Simulation summary

the aluminum vanadium oxide Al2V3O8 (space group P4_32_12, no. 96) was studied in DFT-r2SCAN, where its E_form equals -2.85 eV/atom. the platinum germanide Pt11Ge6 (space group C222, no. 21) was studied in DFT-r2SCAN, where its E_form equals -0.38 eV/atom.